DFT results

* bare a-InGaZnO<sub>4</sub>, N atom (in C2H6N; bonded to 2 C, and to Ga and In of the surface) of the adsorbed product of the step Hf(NMe2)3* → Hf(NMe2)2* + NMe2* (earlier: Hf(NMe2)4 dissociates at its bond to NMe2), coverage 0.86 per nm²: PBEsol ΔSCF on r2SCAN+rVV10 geometries (remark: its lab check passed, but had no case like this; one small patch, and a learned potential made the glass; the product may have lower forms) N 1s core ionization energy (relative to the vacuum level of the surface with no adsorbate, calibrated using one experimental peak) 405.03 eV
* Ti(N(CH3)2)2Cl2 adsorbed on Al-terminated Al3Ti(110) precovered with 7.1 CH3 per nm², 1.4 nm² cell: optB88-vdW//rev-vdW-DF2 (remark: the same calculation in rev-vdW-DF2 missed its lab check on clean surfaces; an adsorbed state may be short-lived; the layer has a lower arrangement that the search missed; the layer is metastable) chemisorption or physisorption energy (negative if bound) -0.66 eV